## GaMg2YGe2 [#26]
r²SCAN results
optical absorption per unit volume of a small spherical particle in water between 400 and 700 nm: 11 μm²/μm³
optical absorption per unit volume of a small spherical particle in water between 700 and 1350 nm: 4.7 μm²/μm³

## ZnSiO3 [Pbca]
r²SCAN shifted to the HSE06 gap results
refractive index na at 589 nm: 1.73
index of refraction along b at a wavelength of 589 nm: 1.70
refractive index along the c axis at 589 nm: 1.70
measured: ZnSiO3 (amorphous): refractive index 1.65 (at 589 nm)